According to AM05, aluminum monoxycarbide (I-42d, no. 122) has an average volume per atom of 11.3 Å3/atom.